Calculated properties

the reaction O3* → O2* + O* on Ru(10-15) precovered with 8.9 O per nm², 1.35 nm² cell | r2SCAN+rVV10//rev-vdW-DF2 (remark: the same calculation in rev-vdW-DF2 missed its lab check on clean surfaces' barriers; the layer rearranges into a higher form than its reference, and a lower one may exist; the search may have missed a lower arrangement of the layer; the barrier may be far too high, as the top wasn't joined to the reactant; no saddle, as the path falls straight to the products) | maximum of the proposed path's energy profile (separately adsorbed products set to zero): 3.08 eV